{"compound": "vulcanite CuTe", "space_group": "Pmmn", "method": "r2SCAN+D4", "net magnetic moment [μB per atom]": 0.00}